compound	symmetry	functional	energy released on reaction with ice [eV per molecule]	first-step gravimetric water uptake from ice, relative to the starting solid [%]
ytterbium disilicate (Yb2Si2O7)	C2/m	r²SCAN	0.00	0.00
NaYbSiO4	Pnma	r²SCAN	0.00	0.00